Computed values

According to rev-vdW-DF2 on r²SCAN+rVV10 geometries, the reaction Si-O + H2O → Si-OH + H-O of one molecule with one Si-O bond in amorphous carbon-doped silicon oxide (SiCOH) with a methyl/Si molar ratio of two thirds (represented by Si27C18O45H54) (one scissile bond of 1.61 Å selected for a low-lying transition state, with 4 O around the target Si and 2 Si around the leaving O, whose other bond is at 133° to it) (remark: not checked against measurements; the glass is a bond-switching model) has an energy of the pre-reaction complex relative to the gas-phase molecule and the bare glass of -0.11 eV.
According to r²SCAN on r²SCAN+rVV10 geometries, the reaction Si-H + H2 → Si-H + H2 of one molecule with one Si-H bond in hydrogenated amorphous silicon (a-Si:H) containing 10% hydrogen (H12Si108 supercell) (at one representative 1.5 Å bond, attacked Si with bond lengths Si–H 1.50 Å and Si–Si 2.33, 2.35 and 2.48 Å, leaving H bonded to 1 Si) (remark: not checked against measurements; a learned potential made the glass; some cells of the glass have a lower form) has an energy of the pre-reaction complex relative to the gas-phase molecule and the bare glass of 0.23 eV.
According to rev-vdW-DF2 on r²SCAN+rVV10 geometries, the reaction Si-H + HF → Si-F + H2 of one molecule with one Si-H bond in non-crystalline SiCN hydrogenated to 39 at.% H (cell formula Si36N22C28H54) (one site selected as typical, initial bond length 1.47 Å, attacked Si linked to 1 H and 3 N, leaving-group H to 1 Si) (remark: not checked against measurements; the glass is a bond-switching model) has an energy of the pre-reaction complex relative to the gas-phase molecule and the bare glass of -0.43 eV.
According to PBE0-D3(BJ) on r²SCAN+rVV10 geometries, the reaction Si-O + HF → Si-F + H-O of one molecule with one Si-O bond in organosilicate glass (SiCOH) with one methyl group to three Si (modelled as Si30C10O55H30) (at one 1.6 Å bond picked as typical, with the attacked Si bonded to 4 O, and the leaving O to 2 Si at an angle of 164° to the bond) (remark: not checked against measurements; the glass is a bond-switching model) has an energy of the pre-reaction complex relative to the gas-phase molecule and the bare glass of -0.35 eV.
According to r²SCAN on r²SCAN+rVV10 geometries, the reaction Sc-O + H2O → Sc-OH + H-O of one molecule with one Sc-O bond in amorphous Sc2O3 (at one 2.14 Å bond picked as typical, with the attacked Sc bonded to 6 O, and the leaving O to 4 Sc at angles of 97°, 98° and 118° to the bond) (remark: not checked against measurements; a learned potential made the glass; other bonds change too; the search is unsure in glasses with a metal) has an energy of the pre-reaction complex relative to the gas-phase molecule and the bare glass of 1.66 eV.
According to r²SCAN+rVV10, the reaction Si-C + NH3 → Si-NH2 + H-C of one molecule with one Si-C bond in non-crystalline SiC hydrogenated to 42 at.% H (cell formula Si40C44H60) (one representative site: d(Si–C) = 1.9 Å, attacked Si neighbors 4 C, leaving C neighbors 2 H + 2 Si, ∠Si–C–X = 106°, 108°, 109° from this bond) (remark: not checked against measurements; the glass is a bond-switching model) has an energy of the pre-reaction complex relative to the gas-phase molecule and the bare glass of -0.04 eV.
According to r²SCAN on r²SCAN+rVV10 geometries, the reaction Si-O + H2O → Si-OH + H-O of one molecule with one Si-O bond in amorphous SiO2 with one OH group to six Si (modelled as Si36O75H6) (at one 1.61 Å bond picked as typical, with the attacked Si bonded to 4 O, and the leaving O to 2 Si at an angle of 171° to the bond) (remark: not checked against measurements; the glass is a bond-switching model) has an energy of the pre-reaction complex relative to the gas-phase molecule and the bare glass of -0.26 eV.
At the r²SCAN on r²SCAN+rVV10 geometries level, the reaction B-N + NH3 → B-NH2 + H-N of one molecule with one B-N bond in a-BN (sp²) (at a typical 1.47 Å bond making B–N–B angles of 110° and 122°, target B bonded to 3 N, leaving N to 3 B) (remark: not checked against measurements; the glass is a bond-switching model; other bonds change too) shows an energy of the pre-reaction complex relative to the gas-phase molecule and the bare glass of -0.56 eV.